First-principles data

crystal; space group; system; method; remark; phonon frequency f_50 at 50% of the accumulated κ_ph [THz]; phonon mean free path Λ corresponding to a normalized cumulative thermal conductivity of 50% [nm]
indium gallium zinc oxide; #160; substitutional K impurity at the In site, ordered model, charge -2, no free-carrier scattering, 1e20 defects/cm³, 300 K, relaxation-time approximation; HSE06 (partly with r²SCAN force constants) + T-matrix and Boltzmann transport; "the same calculation in r2SCAN missed its lab check on dopants that give free carriers; the defect's scattering is probably a little low; the real, disordered material conducts heat much less well"; 1.7; 170
4H-SiC; P63mc; La on C's site, 4H polytype, hexagonal (h) C site, charge +2, 1 unpaired electron, La relaxed off the site, no free-carrier scattering, 1e20 defects/cm³, 300 K, relaxation-time approximation; r²SCAN + T-matrix and Boltzmann transport; "this method missed its lab check on dopants that give free carriers; the defect's scattering is probably a little low; leaves out scattering by the defect's spin or reorientation"; 2.4; 390
C; Fd-3m; Ir on C's site, charge -1, no free-carrier scattering, 1e20 defects/cm³, 300 K, relaxation-time approximation; r²SCAN + T-matrix and Boltzmann transport; this method missed its lab check on dopants that give free carriers; 14; 84
cassiterite (tin dioxide); -; substitutional La impurity at the Sn site, charge -1, no free-carrier scattering, 1e20 defects/cm³, 300 K, relaxation-time approximation; PBEsol (partly with r²SCAN force constants) + T-matrix and Boltzmann transport; "the same calculation in r2SCAN missed its lab check on dopants that give free carriers; the defect's scattering is probably a little low"; 2.8; 49
c-indium oxide; -; substitutional Ca impurity at the In site, C2-symmetric In site, charge +1, no free-carrier scattering, 1e20 defects/cm³, 300 K, relaxation-time approximation; HSE06 (partly with r²SCAN force constants) + T-matrix and Boltzmann transport; "the same calculation in r2SCAN missed its lab check on dopants that give free carriers; the defect's scattering is probably a little low"; 1.4; 110